DFT results

[DFT (r2SCAN)] rock-salt hafnium mononitride, substrate: MgO(001): in-plane strain for the best simple epitaxial match to (001)-oriented MgO = 7.1 %, strain ε of the best symmetry-retaining coincidence lattice with MgO(001) = 7.1 %, epitaxial strain on MgO(001) (best simple symmetry-preserving lattice match) = 7.1 %, MCIA on MgO(001) (mismatch ≤ 2%) = 80 Å²
[DFT (r2SCAN)] MoV2W (space group Fm-3m), substrate: MgO(001): in-plane strain for the best simple epitaxial match to (001)-oriented MgO = 2.9 %, strain ε of the best symmetry-retaining coincidence lattice with MgO(001) = 2.9 %, epitaxial strain on MgO(001) (best simple symmetry-preserving lattice match) = 2.9 %, MCIA on MgO(001) (mismatch ≤ 2%) = 150 Å²